Relaxed structures from a DFT study of these cases, among others:
- the reaction HF(g) → HF(surface, split or whole) on a rearranged form of fluorinated α-Al2O3(1-102), with terminal F and bridging F, after adsorbing 0.8 HF per nm²
- the removal of one surface atom as AlF3(g) on a rearranged form of fluorinated α-Al2O3(1-102), with terminal F and bridging F, after adsorbing 0.8 HF per nm²
- the reaction HF(g) → HF(surface, split or whole) on a rearranged form of fluorinated α-Al2O3(1-102), with terminal F and bridging F, after adsorbing 1.6 HF per nm²
- the removal of one surface atom as AlF3(g) on a rearranged form of fluorinated α-Al2O3(1-102), with terminal F and bridging F, after adsorbing 1.6 HF per nm²
- the removal of one surface atom as H2O(g) on a rearranged form of fluorinated α-Al2O3(1-102), with terminal F and bridging F, after adsorbing 1.6 HF per nm²
- the reaction HF(g) → HF(surface, split or whole) on a rearranged form of fluorinated α-Al2O3(1-102), with terminal F and bridging F, after adsorbing 3.3 HF per nm²
- the removal of one surface atom as AlF3(g) on a rearranged form of fluorinated α-Al2O3(1-102), with terminal F and bridging F, after adsorbing 3.3 HF per nm²
- the removal of one surface atom as H2O(g) on a rearranged form of fluorinated α-Al2O3(1-102), with terminal F and bridging F, after adsorbing 3.3 HF per nm²

They can include metastable forms and reference structures, such as a clean host or a free molecule. Learned potentials proposed many of the starting structures, and made any amorphous part.

The starting surface (Al60F40O70), relaxed in r2SCAN+rVV10 with the first 60 atoms held:
170
Lattice="10.7983 0 0 0.6738 11.2722 0 0 0 31" pbc="T T F"
F 8.85 0.266 2
F 0.411 1.904 2.001
F 4.666 2.52 2.001
F 7.025 4.159 2.001
F 0.482 4.775 2.001
F 2.84 6.413 2.001
F 7.095 7.029 2
F 9.453 8.667 2.001
F 2.911 9.284 2.001
F 5.269 10.922 2.001
F 1.98 0.335 3.452
F 6.678 0.714 3.452
F 8.594 2.59 3.452
F 2.493 2.968 3.452
F 4.409 4.844 3.452
F 9.107 5.222 3.452
F 11.023 7.099 3.452
F 4.922 7.477 3.452
F 6.838 9.353 3.452
F 0.738 9.731 3.452
Al 8.525 0.551 3.565
Al 0.829 1.789 3.566
Al 4.34 2.805 3.566
Al 7.442 4.043 3.565
Al 10.954 5.06 3.566
Al 3.258 6.297 3.566
Al 6.769 7.314 3.565
Al 9.871 8.552 3.565
Al 2.585 9.569 3.565
Al 5.686 10.806 3.566
O 10.213 0.896 4.395
O 4.372 1.134 4.395
O 6.029 3.15 4.395
O 10.986 3.389 4.395
O 1.844 5.405 4.395
O 6.802 5.643 4.395
O 8.458 7.659 4.395
O 2.617 7.898 4.395
O 4.273 9.914 4.395
O 9.231 10.152 4.395
Al 2.865 0.33 5.176
Al 6.187 1.45 5.176
Al 9.479 2.585 5.176
Al 2.002 3.704 5.176
Al 5.295 4.839 5.176
Al 8.616 5.959 5.176
Al 1.11 7.094 5.176
Al 4.431 8.213 5.176
Al 7.724 9.348 5.176
Al 11.045 10.468 5.176
O 8.004 1.367 5.489
O 1.796 1.802 5.488
O 3.819 3.622 5.489
O 8.411 4.057 5.489
O 10.433 5.876 5.489
O 4.226 6.311 5.488
O 6.248 8.13 5.489
O 10.84 8.565 5.488
O 2.063 10.385 5.489
O 6.655 10.82 5.489
O 5.484 1.732 6.856
O 10.098 2.144 6.856
O 1.299 3.986 6.856
O 5.914 4.399 6.856
O 7.913 6.241 6.856
O 1.729 6.653 6.856
O 3.728 8.495 6.856
O 8.343 8.907 6.856
O 10.342 10.749 6.856
O 4.158 11.162 6.856
Al 8.569 0.931 7.2
Al 1.124 2.045 7.191
Al 4.385 3.185 7.2
Al 7.739 4.299 7.19
Al 10.998 5.439 7.2
Al 3.554 6.554 7.191
Al 6.814 7.694 7.2
Al 10.168 8.808 7.19
Al 2.629 9.948 7.2
Al 5.983 11.063 7.19
O 7.095 0.071 7.888
O 1.22 0.339 7.892
O 2.91 2.325 7.888
O 7.834 2.594 7.892
O 9.524 4.58 7.889
O 3.649 4.848 7.892
O 5.34 6.834 7.888
O 10.263 7.103 7.893
O 1.155 9.088 7.889
O 6.078 9.357 7.892
Al 3.06 0.613 8.619
Al 6.327 1.805 8.615
Al 9.674 2.867 8.62
Al 2.142 4.059 8.615
Al 5.49 5.122 8.619
Al 8.756 6.314 8.615
Al 1.305 7.376 8.62
Al 4.571 8.568 8.615
Al 7.919 9.631 8.62
Al 11.185 10.823 8.615
O 4.863 0.543 8.992
O 9.445 0.987 9.041
O 0.678 2.798 8.993
O 5.26 3.242 9.039
O 7.292 5.052 8.993
O 1.076 5.496 9.041
O 3.107 7.307 8.993
O 7.69 7.751 9.04
O 9.721 9.561 8.993
O 3.505 10.005 9.04
O 2.377 0.876 10.285
O 6.93 1.304 10.26
O 8.989 3.13 10.286
O 2.745 3.558 10.26
O 4.806 5.385 10.285
O 9.359 5.812 10.26
O 0.62 7.639 10.286
O 5.175 8.067 10.259
O 7.235 9.895 10.285
O 0.99 10.321 10.26
Al 5.687 0.099 10.553
Al 1.502 2.353 10.555
Al 8.115 4.608 10.554
Al 3.932 6.862 10.554
Al 10.544 9.116 10.555
Al 8.606 1.458 10.733
Al 4.421 3.713 10.731
Al 11.035 5.966 10.733
Al 6.85 8.222 10.732
Al 2.666 10.475 10.732
O 4.533 0.006 11.833
O 9.318 0.308 11.847
O 0.343 2.259 11.832
O 5.134 2.563 11.843
O 6.962 4.515 11.834
O 0.95 4.815 11.847
O 2.773 6.769 11.831
O 7.563 7.072 11.845
O 9.388 9.023 11.833
O 3.38 9.325 11.844
F 7.89 2.193 12.57
F 3.711 4.449 12.567
F 10.321 6.7 12.568
F 6.138 8.958 12.569
F 1.956 11.21 12.566
Al 10.674 0.854 12.893
Al 6.485 3.112 12.895
Al 2.305 5.365 12.894
Al 8.917 7.618 12.894
Al 4.732 9.875 12.894
Al 4.349 1.364 12.999
Al 10.971 3.613 13.004
Al 6.778 5.872 13
Al 2.599 8.124 13.001
Al 9.213 10.377 13.005
F 2.81 2.02 13.109
F 9.431 4.265 13.132
F 5.239 6.53 13.112
F 1.059 8.779 13.118
F 7.675 11.032 13.132
F 5.64 1.98 14.079
F 10.662 2.146 14.125
F 1.467 4.232 14.08
F 6.454 4.409 14.121
F 8.071 6.486 14.078
F 2.283 6.66 14.122
F 3.891 8.742 14.079
F 8.9 8.91 14.124
F 10.51 10.992 14.079
F 4.699 11.173 14.12

The starting surface (Al60F40O70), relaxed in r2SCAN+rVV10 with the first 60 atoms held:
170
Lattice="10.7983 0 0 0.6738 11.2722 0 0 0 31" pbc="T T F"
F 8.85 0.266 2
F 0.411 1.904 2.001
F 4.666 2.52 2.001
F 7.025 4.159 2.001
F 0.482 4.775 2.001
F 2.84 6.413 2.001
F 7.095 7.029 2
F 9.453 8.667 2.001
F 2.911 9.284 2.001
F 5.269 10.922 2.001
F 1.98 0.335 3.452
F 6.678 0.714 3.452
F 8.594 2.59 3.452
F 2.493 2.968 3.452
F 4.409 4.844 3.452
F 9.107 5.222 3.452
F 11.023 7.099 3.452
F 4.922 7.477 3.452
F 6.838 9.353 3.452
F 0.738 9.731 3.452
Al 8.525 0.551 3.565
Al 0.829 1.789 3.566
Al 4.34 2.805 3.566
Al 7.442 4.043 3.565
Al 10.954 5.06 3.566
Al 3.258 6.297 3.566
Al 6.769 7.314 3.565
Al 9.871 8.552 3.565
Al 2.585 9.569 3.565
Al 5.686 10.806 3.566
O 10.213 0.896 4.395
O 4.372 1.134 4.395
O 6.029 3.15 4.395
O 10.986 3.389 4.395
O 1.844 5.405 4.395
O 6.802 5.643 4.395
O 8.458 7.659 4.395
O 2.617 7.898 4.395
O 4.273 9.914 4.395
O 9.231 10.152 4.395
Al 2.865 0.33 5.176
Al 6.187 1.45 5.176
Al 9.479 2.585 5.176
Al 2.002 3.704 5.176
Al 5.295 4.839 5.176
Al 8.616 5.959 5.176
Al 1.11 7.094 5.176
Al 4.431 8.213 5.176
Al 7.724 9.348 5.176
Al 11.045 10.468 5.176
O 8.004 1.367 5.489
O 1.796 1.802 5.488
O 3.819 3.622 5.489
O 8.411 4.057 5.489
O 10.433 5.876 5.489
O 4.226 6.311 5.488
O 6.248 8.13 5.489
O 10.84 8.565 5.488
O 2.063 10.385 5.489
O 6.655 10.82 5.489
O 5.492 1.726 6.851
O 10.092 2.158 6.85
O 1.308 3.981 6.851
O 5.907 4.412 6.851
O 7.921 6.235 6.851
O 1.723 6.666 6.851
O 3.737 8.49 6.851
O 8.337 8.92 6.85
O 10.35 10.744 6.85
O 4.152 11.175 6.851
Al 8.59 0.929 7.191
Al 1.109 2.051 7.191
Al 4.406 3.183 7.191
Al 7.722 4.305 7.191
Al 11.019 5.438 7.191
Al 3.538 6.559 7.191
Al 6.834 7.692 7.191
Al 10.151 8.814 7.191
Al 2.65 9.947 7.191
Al 5.967 11.069 7.191
O 7.099 0.093 7.912
O 1.23 0.346 7.911
O 2.915 2.348 7.912
O 7.844 2.6 7.911
O 9.528 4.602 7.911
O 3.659 4.855 7.912
O 5.344 6.856 7.911
O 10.273 7.109 7.912
O 1.159 9.111 7.911
O 6.089 9.364 7.912
Al 3.037 0.643 8.633
Al 6.353 1.765 8.633
Al 9.651 2.897 8.632
Al 2.168 4.02 8.633
Al 5.467 5.152 8.633
Al 8.782 6.274 8.633
Al 1.282 7.406 8.633
Al 4.597 8.528 8.633
Al 7.895 9.66 8.633
Al 11.211 10.783 8.632
O 4.851 0.537 8.976
O 9.451 0.967 8.975
O 0.667 2.791 8.976
O 5.266 3.222 8.976
O 7.281 5.046 8.976
O 1.082 5.476 8.976
O 3.096 7.3 8.975
O 7.695 7.731 8.976
O 9.71 9.554 8.975
O 3.511 9.985 8.976
O 2.349 0.893 10.333
O 6.941 1.329 10.335
O 8.962 3.147 10.332
O 2.756 3.583 10.334
O 4.778 5.402 10.333
O 9.37 5.837 10.334
O 0.594 7.656 10.334
O 5.185 8.092 10.333
O 7.207 9.911 10.334
O 1.001 10.346 10.333
Al 8.757 1.246 10.65
Al 7.896 4.617 10.65
Al 3.711 6.872 10.65
Al 10.325 9.127 10.649
Al 5.465 0.108 10.651
Al 1.281 2.363 10.65
Al 4.571 3.5 10.65
Al 0.386 5.754 10.65
Al 7 8.008 10.65
Al 2.815 10.264 10.65
O 10.572 1.561 11.433
O 4.731 1.799 11.434
O 6.388 3.816 11.433
O 0.546 4.054 11.434
O 2.203 6.07 11.433
O 7.16 6.308 11.434
O 8.816 8.325 11.433
O 2.975 8.563 11.434
O 4.631 10.58 11.435
O 9.589 10.818 11.433
Al 3.32 0.907 12.264
Al 6.419 2.146 12.26
Al 9.935 3.16 12.265
Al 2.233 4.4 12.261
Al 5.749 5.415 12.263
Al 8.847 6.656 12.262
Al 1.564 7.669 12.262
Al 4.662 8.909 12.263
Al 8.178 9.924 12.261
Al 11.275 11.164 12.263
F 6.352 0.103 12.372
F 8.267 1.984 12.372
F 2.167 2.358 12.371
F 4.081 4.237 12.371
F 8.782 4.612 12.372
F 10.694 6.492 12.372
F 4.596 6.868 12.371
F 6.509 8.745 12.371
F 11.21 9.123 12.372
F 2.323 11 12.372
F 10.273 0.175 13.827
F 3.728 0.791 13.83
F 6.098 2.423 13.827
F 10.353 3.042 13.829
F 1.912 4.68 13.827
F 6.158 5.3 13.829
F 8.522 6.933 13.828
F 1.977 7.553 13.827
F 4.339 9.19 13.829
F 8.592 9.805 13.827

The surface at one coverage (Al60F41HO70), relaxed in r2SCAN+rVV10 with the first 60 atoms held:
172
Lattice="10.7983 0 0 0.6738 11.2722 0 0 0 31" pbc="T T F"
F 8.85 0.266 2
F 0.411 1.904 2.001
F 4.666 2.52 2.001
F 7.025 4.159 2.001
F 0.482 4.775 2.001
F 2.84 6.413 2.001
F 7.095 7.029 2
F 9.453 8.667 2.001
F 2.911 9.284 2.001
F 5.269 10.922 2.001
F 1.98 0.335 3.452
F 6.678 0.714 3.452
F 8.594 2.59 3.452
F 2.493 2.968 3.452
F 4.409 4.844 3.452
F 9.107 5.222 3.452
F 11.023 7.099 3.452
F 4.922 7.477 3.452
F 6.838 9.353 3.452
F 0.738 9.731 3.452
Al 8.525 0.551 3.565
Al 0.829 1.789 3.566
Al 4.34 2.805 3.566
Al 7.442 4.043 3.565
Al 10.954 5.06 3.566
Al 3.258 6.297 3.566
Al 6.769 7.314 3.565
Al 9.871 8.552 3.565
Al 2.585 9.569 3.565
Al 5.686 10.806 3.566
O 10.213 0.896 4.395
O 4.372 1.134 4.395
O 6.029 3.15 4.395
O 10.986 3.389 4.395
O 1.844 5.405 4.395
O 6.802 5.643 4.395
O 8.458 7.659 4.395
O 2.617 7.898 4.395
O 4.273 9.914 4.395
O 9.231 10.152 4.395
Al 2.865 0.33 5.176
Al 6.187 1.45 5.176
Al 9.479 2.585 5.176
Al 2.002 3.704 5.176
Al 5.295 4.839 5.176
Al 8.616 5.959 5.176
Al 1.11 7.094 5.176
Al 4.431 8.213 5.176
Al 7.724 9.348 5.176
Al 11.045 10.468 5.176
O 8.004 1.367 5.489
O 1.796 1.802 5.488
O 3.819 3.622 5.489
O 8.411 4.057 5.489
O 10.433 5.876 5.489
O 4.226 6.311 5.488
O 6.248 8.13 5.489
O 10.84 8.565 5.488
O 2.063 10.385 5.489
O 6.655 10.82 5.489
O 10.095 2.155 6.844
O 1.313 3.98 6.849
O 7.917 6.235 6.85
O 1.726 6.666 6.848
O 8.339 8.922 6.849
O 5.485 1.727 6.852
O 5.908 4.418 6.856
O 3.738 8.492 6.851
O 10.349 10.74 6.85
O 4.147 11.176 6.852
Al 8.589 0.928 7.197
Al 1.107 2.06 7.197
Al 4.405 3.189 7.195
Al 7.725 4.302 7.191
Al 11.024 5.431 7.191
Al 3.537 6.548 7.192
Al 6.836 7.69 7.186
Al 10.16 8.811 7.192
Al 2.642 9.951 7.19
Al 5.96 11.078 7.188
O 7.089 0.094 7.919
O 1.23 0.349 7.922
O 2.917 2.35 7.914
O 7.829 2.591 7.865
O 9.528 4.605 7.9
O 3.668 4.854 7.93
O 5.346 6.86 7.919
O 10.271 7.108 7.917
O 1.159 9.106 7.911
O 6.09 9.371 7.917
Al 3.019 0.66 8.64
Al 6.373 1.773 8.634
Al 9.64 2.885 8.611
Al 5.494 5.153 8.641
Al 8.775 6.258 8.632
Al 1.277 7.396 8.635
Al 4.591 8.533 8.611
Al 7.907 9.661 8.61
Al 11.196 10.8 8.639
Al 2.169 4.002 8.663
O 4.841 0.543 8.976
O 9.434 0.96 8.974
O 0.661 2.799 8.974
O 5.286 3.227 8.987
O 7.297 5.05 9.006
O 1.093 5.483 8.967
O 3.098 7.306 8.976
O 7.694 7.735 8.963
O 9.707 9.547 8.977
O 3.511 9.99 8.972
O 8.905 3.121 10.219
O 2.797 3.576 10.337
O 9.376 5.857 10.339
O 5.173 8.119 10.331
O 7.22 9.907 10.34
O 1.003 10.294 10.319
O 2.343 0.904 10.36
O 6.927 1.32 10.364
O 4.806 5.425 10.36
O 0.606 7.638 10.353
Al 5.461 0.099 10.614
Al 4.565 3.515 10.64
Al 0.389 5.696 10.649
Al 3.71 6.886 10.64
Al 6.98 7.991 10.609
Al 10.343 9.117 10.637
Al 2.786 10.247 10.617
Al 1.089 2.458 10.741
Al 7.999 4.544 10.706
Al 8.875 1.374 10.756
O 10.598 1.425 11.383
O 4.733 1.801 11.447
O 0.645 4.109 11.401
O 7.126 6.378 11.438
O 8.823 8.308 11.413
O 2.978 8.587 11.439
O 4.644 10.594 11.425
O 6.397 3.818 11.455
O 2.253 6.109 11.46
O 9.586 10.791 11.471
Al 3.227 0.927 12.059
Al 6.478 2.124 12.09
Al 8.149 9.919 12.109
Al 2.219 4.423 12.231
Al 5.746 5.441 12.197
Al 8.861 6.583 12.154
Al 1.556 7.665 12.23
Al 4.657 8.912 12.231
Al 11.274 11.169 12.263
F 6.343 0.041 12.405
F 8.169 1.897 12.42
F 2.169 2.337 12.416
F 4.1 4.243 12.378
F 8.688 4.818 12.422
F 10.689 6.525 12.407
F 4.615 6.923 12.394
F 6.512 8.766 12.367
F 11.211 9.116 12.381
F 2.361 11 12.401
F 3.75 0.857 13.751
F 5.956 2.23 13.78
F 1.987 4.609 13.843
F 6.15 5.29 13.785
F 8.58 7.212 13.794
F 1.966 7.597 13.813
F 4.4 9.307 13.803
F 8.524 9.494 13.765
F 10.287 0.059 13.866
H 8.559 8.333 13.908
Al 5.02 1.234 14.931
F 6.601 11.166 15.148
F 4.402 2.175 16.097

The surface at one coverage (Al60F42H2O70), relaxed in r2SCAN+rVV10 with the first 60 atoms held:
174
Lattice="10.7983 0 0 0.6738 11.2722 0 0 0 31" pbc="T T F"
F 8.85 0.266 2
F 0.411 1.904 2.001
F 4.666 2.52 2.001
F 7.025 4.159 2.001
F 0.482 4.775 2.001
F 2.84 6.413 2.001
F 7.095 7.029 2
F 9.453 8.667 2.001
F 2.911 9.284 2.001
F 5.269 10.922 2.001
F 1.98 0.335 3.452
F 6.678 0.714 3.452
F 8.594 2.59 3.452
F 2.493 2.968 3.452
F 4.409 4.844 3.452
F 9.107 5.222 3.452
F 11.023 7.099 3.452
F 4.922 7.477 3.452
F 6.838 9.353 3.452
F 0.738 9.731 3.452
Al 8.525 0.551 3.565
Al 0.829 1.789 3.566
Al 4.34 2.805 3.566
Al 7.442 4.043 3.565
Al 10.954 5.06 3.566
Al 3.258 6.297 3.566
Al 6.769 7.314 3.565
Al 9.871 8.552 3.565
Al 2.585 9.569 3.565
Al 5.686 10.806 3.566
O 10.213 0.896 4.395
O 4.372 1.134 4.395
O 6.029 3.15 4.395
O 10.986 3.389 4.395
O 1.844 5.405 4.395
O 6.802 5.643 4.395
O 8.458 7.659 4.395
O 2.617 7.898 4.395
O 4.273 9.914 4.395
O 9.231 10.152 4.395
Al 2.865 0.33 5.176
Al 6.187 1.45 5.176
Al 9.479 2.585 5.176
Al 2.002 3.704 5.176
Al 5.295 4.839 5.176
Al 8.616 5.959 5.176
Al 1.11 7.094 5.176
Al 4.431 8.213 5.176
Al 7.724 9.348 5.176
Al 11.045 10.468 5.176
O 8.004 1.367 5.489
O 1.796 1.802 5.488
O 3.819 3.622 5.489
O 8.411 4.057 5.489
O 10.433 5.876 5.489
O 4.226 6.311 5.488
O 6.248 8.13 5.489
O 10.84 8.565 5.488
O 2.063 10.385 5.489
O 6.655 10.82 5.489
O 5.492 1.726 6.847
O 5.905 4.404 6.847
O 1.718 6.662 6.849
O 3.73 8.498 6.843
O 10.098 2.155 6.854
O 1.31 3.979 6.853
O 7.923 6.235 6.852
O 8.347 8.916 6.851
O 10.361 10.75 6.859
O 4.147 11.175 6.852
Al 8.594 0.925 7.19
Al 1.119 2.053 7.191
Al 4.412 3.185 7.196
Al 7.712 4.309 7.189
Al 11.015 5.435 7.192
Al 3.535 6.554 7.194
Al 6.832 7.691 7.187
Al 10.159 8.818 7.196
Al 2.643 9.953 7.196
Al 5.966 11.063 7.191
O 7.106 0.079 7.873
O 1.234 0.352 7.93
O 2.919 2.348 7.936
O 7.853 2.607 7.908
O 9.525 4.605 7.929
O 3.659 4.846 7.914
O 5.341 6.838 7.866
O 10.268 7.105 7.909
O 1.157 9.118 7.931
O 6.097 9.362 7.9
Al 3.051 0.624 8.644
Al 6.359 1.751 8.604
Al 9.649 2.886 8.624
Al 2.187 4.024 8.642
Al 8.768 6.283 8.63
Al 1.294 7.399 8.627
Al 4.59 8.518 8.59
Al 7.898 9.668 8.626
Al 5.435 5.161 8.655
Al 11.213 10.806 8.66
O 4.855 0.527 8.971
O 9.457 0.991 9.015
O 0.673 2.799 8.969
O 5.284 3.224 8.974
O 7.269 5.066 8.976
O 1.082 5.462 8.985
O 3.088 7.289 8.96
O 7.696 7.748 8.986
O 9.718 9.574 8.989
O 3.522 9.986 8.986
O 6.957 1.274 10.233
O 5.177 8.059 10.206
O 4.727 5.43 10.347
O 0.535 7.613 10.296
O 2.348 0.874 10.357
O 8.98 3.175 10.35
O 2.764 3.578 10.39
O 9.333 5.842 10.366
O 7.218 9.931 10.363
O 1.019 10.354 10.385
Al 1.282 2.347 10.6
Al 7.831 4.568 10.633
Al 0.388 5.778 10.645
Al 6.871 8.053 10.611
Al 10.381 9.099 10.625
Al 5.503 0.277 10.704
Al 8.652 1.3 10.703
Al 4.741 3.407 10.713
Al 3.744 7.027 10.716
Al 2.922 10.13 10.707
O 10.661 1.593 11.444
O 4.645 1.778 11.385
O 6.367 3.947 11.422
O 0.537 4.06 11.428
O 8.858 8.356 11.414
O 2.837 8.5 11.362
O 2.154 6.072 11.495
O 7.133 6.42 11.469
O 4.689 10.595 11.514
O 9.603 10.864 11.453
Al 8.177 9.955 12.031
Al 3.272 0.94 12.069
Al 2.295 4.378 12.072
Al 5.675 5.465 12.072
Al 8.846 6.663 12.083
Al 9.877 3.153 12.151
Al 11.332 11.177 12.153
Al 1.63 7.683 12.34
F 8.492 2.05 12.433
F 8.782 4.68 12.432
F 10.607 6.481 12.418
F 4.545 6.771 12.392
F 11.212 9.085 12.398
F 2.375 11.014 12.408
F 2.202 2.329 12.471
F 4.046 4.235 12.474
F 6.526 8.795 12.455
F 6.953 11.197 12.487
Al 5.224 10.048 13.244
F 3.907 0.438 13.677
F 8.424 7.141 13.75
F 8.58 9.611 13.717
F 10.333 0.15 13.754
F 10.533 3.302 13.796
F 1.721 4.431 13.758
F 6.125 5.368 13.787
F 4.014 9.065 13.762
H 0.729 3.879 13.88
F 1.777 7.372 13.942
H 6.183 6.342 14.41
F 6.341 9.809 14.635
Al 7.604 8.494 14.76
F 6.268 7.326 14.933
F 8.345 8.537 16.209

The surface at one coverage (Al60F42H2O70), relaxed in r2SCAN+rVV10 with the first 60 atoms held:
174
Lattice="10.7983 0 0 0.6738 11.2722 0 0 0 31" pbc="T T F"
F 8.85 0.266 2
F 0.411 1.904 2.001
F 4.666 2.52 2.001
F 7.025 4.159 2.001
F 0.482 4.775 2.001
F 2.84 6.413 2.001
F 7.095 7.029 2
F 9.453 8.667 2.001
F 2.911 9.284 2.001
F 5.269 10.922 2.001
F 1.98 0.335 3.452
F 6.678 0.714 3.452
F 8.594 2.59 3.452
F 2.493 2.968 3.452
F 4.409 4.844 3.452
F 9.107 5.222 3.452
F 11.023 7.099 3.452
F 4.922 7.477 3.452
F 6.838 9.353 3.452
F 0.738 9.731 3.452
Al 8.525 0.551 3.565
Al 0.829 1.789 3.566
Al 4.34 2.805 3.566
Al 7.442 4.043 3.565
Al 10.954 5.06 3.566
Al 3.258 6.297 3.566
Al 6.769 7.314 3.565
Al 9.871 8.552 3.565
Al 2.585 9.569 3.565
Al 5.686 10.806 3.566
O 10.213 0.896 4.395
O 4.372 1.134 4.395
O 6.029 3.15 4.395
O 10.986 3.389 4.395
O 1.844 5.405 4.395
O 6.802 5.643 4.395
O 8.458 7.659 4.395
O 2.617 7.898 4.395
O 4.273 9.914 4.395
O 9.231 10.152 4.395
Al 2.865 0.33 5.176
Al 6.187 1.45 5.176
Al 9.479 2.585 5.176
Al 2.002 3.704 5.176
Al 5.295 4.839 5.176
Al 8.616 5.959 5.176
Al 1.11 7.094 5.176
Al 4.431 8.213 5.176
Al 7.724 9.348 5.176
Al 11.045 10.468 5.176
O 8.004 1.367 5.489
O 1.796 1.802 5.488
O 3.819 3.622 5.489
O 8.411 4.057 5.489
O 10.433 5.876 5.489
O 4.226 6.311 5.488
O 6.248 8.13 5.489
O 10.84 8.565 5.488
O 2.063 10.385 5.489
O 6.655 10.82 5.489
O 7.915 6.233 6.839
O 1.727 6.648 6.849
O 8.34 8.921 6.838
O 10.352 10.757 6.842
O 5.485 1.724 6.861
O 10.095 2.158 6.851
O 1.317 3.978 6.864
O 5.9 4.407 6.854
O 3.737 8.493 6.85
O 4.159 11.181 6.863
Al 8.588 0.938 7.195
Al 1.105 2.048 7.195
Al 4.401 3.183 7.196
Al 7.724 4.306 7.195
Al 11.016 5.439 7.19
Al 3.535 6.56 7.19
Al 6.837 7.693 7.197
Al 10.15 8.808 7.194
Al 2.647 9.944 7.185
Al 5.982 11.066 7.191
O 7.097 0.097 7.921
O 1.245 0.354 7.925
O 7.838 2.599 7.914
O 9.529 4.588 7.87
O 3.659 4.853 7.938
O 5.334 6.856 7.918
O 10.285 7.103 7.898
O 1.166 9.095 7.862
O 6.076 9.361 7.872
O 2.917 2.348 7.961
Al 3.061 0.623 8.642
Al 6.361 1.758 8.649
Al 9.626 2.917 8.644
Al 2.145 4.035 8.643
Al 5.489 5.157 8.621
Al 8.777 6.282 8.604
Al 1.266 7.412 8.632
Al 4.617 8.541 8.621
Al 7.907 9.63 8.622
Al 11.19 10.769 8.592
O 4.867 0.549 9.037
O 9.462 0.988 8.973
O 0.666 2.808 8.992
O 5.267 3.222 8.989
O 7.273 5.04 8.97
O 1.095 5.493 9.024
O 3.09 7.312 8.961
O 7.698 7.721 8.956
O 9.712 9.552 8.957
O 3.519 9.997 8.997
O 9.387 5.8 10.213
O 7.172 9.834 10.24
O 0.979 10.311 10.206
O 8.929 3.198 10.348
O 5.177 8.078 10.337
O 2.337 0.873 10.429
O 6.961 1.359 10.372
O 2.743 3.594 10.4
O 4.734 5.393 10.36
O 0.643 7.678 10.351
Al 4.582 3.499 10.629
Al 3.689 6.897 10.602
Al 2.669 10.239 10.61
Al 8.896 1.214 10.693
Al 1.201 2.317 10.653
Al 7.951 4.804 10.715
Al 11.066 5.851 10.681
Al 10.32 9.29 10.74
Al 6.281 11.266 10.671
Al 7.197 8.025 10.761
O 10.542 1.7 11.44
O 7.07 6.304 11.368
O 8.91 8.282 11.371
O 3.004 8.582 11.408
O 9.5 10.841 11.374
O 4.686 1.908 11.529
O 6.35 3.83 11.47
O 0.552 4.155 11.473
O 2.316 6.138 11.546
O 4.705 10.609 11.45
H 8.72 10.611 11.89
H 9.183 7.585 11.979
Al 4.804 8.877 11.982
Al 3.309 0.92 12.088
Al 6.471 2.094 12.085
Al 9.859 3.235 12.063
Al 2.26 4.421 12.079
Al 5.71 5.478 12.059
Al 1.478 7.744 12.145
F 6.289 0.302 12.432
F 2.185 2.36 12.447
F 8.741 4.548 12.413
F 6.478 8.656 12.403
F 11.13 9.07 12.37
F 8.261 2.028 12.464
F 4.041 4.316 12.485
F 10.927 6.547 12.466
F 4.625 6.887 12.456
F 2.302 10.751 12.474
F 4.377 9.226 13.697
F 3.29 0.417 13.777
F 6.134 2.562 13.808
F 10.405 3.18 13.777
F 1.839 4.56 13.809
F 6.123 5.214 13.79
F 2.11 8.361 13.762
Al 2.862 10.046 14.023
Al 6.47 3.894 14.906
Al 0.485 4.179 14.919
F 8.078 3.839 15.218
F 10.556 5.616 15.19
F 2.229 10.458 15.46
F 1.082 3.21 16.084
F 5.324 3.93 16.063
